CoNiAl2 [P4/mmm], P = 4.5 GPa / DFT (PBE) / volume per atom: 12 Å3/atom
RhPt2Pd2Au3 [P2/m], -3% (001) biaxial strain / DFT (PBE) / volume per atom: 16 Å3/atom